Calculated properties

Boltzmann transport in two models of scattering (r2SCAN's bands fitted to HSE06's, with spin-orbit coupling) predicts that PbSb2Te4 in R-3m, no. 166 (temperature: 900, bands: hse06, doping: 20) has a two-signed Seebeck coefficient at 900 K of 0.0 uV/K.
Boltzmann transport in two models of scattering (r2SCAN's bands fitted to HSE06's, with spin-orbit coupling) gives MgSb2Te4 in R-3m, no. 166 (temperature: 900, bands: hse06, doping: 20) a two-signed Seebeck coefficient at 900 K of 0.0 uV/K.
Boltzmann transport in two models of scattering (r2SCAN's bands fitted to HSE06's, with spin-orbit coupling) predicts that CdI2-type SnSe2 (temperature: 900, bands: hse06, doping: 19) has a two-signed Seebeck coefficient at 900 K of -25 uV/K.